Calculations on In on Hf's site next to interstitial Cu in monoclinic HfO2 (space group P21/c) (charge -1, spin 1/2, about C1 symmetry, nucleus: O with 4 Hf at 2.09 to 2.30 Å and 1 Cu at 2.27 Å, 2.27 Å from the atom with the most spin) with r²SCAN on HSE06 geometries (remark: this charge is never the stable one; in a test radical the isotropic part was over 25% off the all-electron value) yield an isotropic ¹⁷O hyperfine constant A_iso of -54.0 MHz and a ¹⁷O anisotropic HFCC A_aniso (A∥ = A_iso + 2A_aniso) of -9.87 MHz.